First-principles data

Compound	Symmetry	Case	Theory	Result
Mg2Cd3TeS4	I-4m2	(100) surface, ending in Mg2Cd3TeS4 over Mg2Cd3TeS4, from the bulk band edges	r2SCAN+rVV10	ionization potential 5.48 eV
NiB4O7	Cmcm	(100) surface, O termination above B, from the bulk band edges	r2SCAN+U	electron affinity 6.19 eV